Calculated properties

Within optB88-vdW//rev-vdW-DF2, the reaction CHCHCH* → C2H2* + CH* on Si-terminated MnP-type RhSi(011) (axes b < a < c) (remark: the same calculation in rev-vdW-DF2 missed its lab check) is found to have a forward activation barrier from the adsorbed reactant of 2.13 eV.
Within r2SCAN molecular dynamics, one impact of a neutral 25 eV Ar atom on clean Si0.5Ge0.5(100) p(2x2) slab with tilted dimers (incident along the normal, on a line that passes 0.80 Å from Ge at the top and 1.81 Å from Ge 1.5 Å below the top, slab at 0 K, depths below the host's highest atom, negative above it) (remark: one trajectory, not a mean) is found to have an E_kin of the projectile at 1.2 fs of 24.99 eV, an E_kin of the projectile at 7.1 fs of 24.86 eV, an E_kin of the projectile at 13.1 fs of 24.14 eV, an E_kin of the projectile at 19.2 fs of 21.16 eV, an E_kin of the projectile at 26.2 fs of 11.34 eV and an E_kin of the projectile at 28 fs of 8.89 eV.